Calculated properties

optB88-vdW//rev-vdW-DF2 predicts that TaBr5 adsorbed on Si-terminated TaSi2(10-12) precovered with 6.5 Br per nm² (1.53 nm² cell) (remark: the same calculation in rev-vdW-DF2 missed its lab check on clean surfaces) has an E<sub>ad</sub> (negative = bound) of -0.68 eV.

ωB97M-V//r²SCAN+rVV10 gives EtOH adsorbed on Si(111), with one OH on each top Si atom (intact molecule, surface coverage 0.87 nm^-2) (remark: not checked against measurements; an idealized termination) an energy of adsorption, negative when adsorption is favorable of -0.79 eV.

r²SCAN+rVV10 predicts that SiMe2(NMe2)2 adsorbed on bare TiN(111), ending in Ti (intact molecule, surface coverage 1.08 nm^-2) (remark: this method missed its lab check; the slab's magnetism is unchecked; the slab's magnetism is probably much exaggerated; at best metastable, as a reacted form is lower in r2SCAN+rVV10) has an energy of adsorption, negative when adsorption is favorable of -1.55 eV.

RPBE//rev-vdW-DF2 predicts that NH3 adsorbed on Mo(321) precovered with 10.8 F per nm² (1.11 nm² cell) (remark: the same calculation in rev-vdW-DF2 missed its lab check on clean surfaces) has an E<sub>ad</sub> (negative = bound) of -0.27 eV and an E<sub>ads</sub> − E<sub>ads</sub>(clean surface), positive if weaker of 0.49 eV.